Calculated properties

| Crystal | Theory | Remark | BDE at 0 K [eV] |
|---|---|---|---|
| vapor-phase elimination of atomic Cl from WFCl$_2$ to give WFCl | r2SCAN-D4//ωB97X-D3(BJ) | not checked against measurements; includes a large, rough spin-orbit shift; a ground state's spin is unsure | 4.70 |
| vapor-phase elimination of atomic Cl from GeCl$_2$(C$_2$H$_4$) to give GeCl(C$_2$H$_4$) | CCSD(T)//ωB97X-D3(BJ) | not checked against measurements | 3.65 |
| Te(OH)(g) dissociating to Te(g) and OH(g) | CCSD(T)//ωB97X-D3(BJ) | not checked against measurements | 2.60 |
| the gas-phase dissociation AlF3(OMe2) → AlF3 + Me2O | r2SCAN-D4//ωB97X-D3(BJ) | not checked against measurements | 1.54 |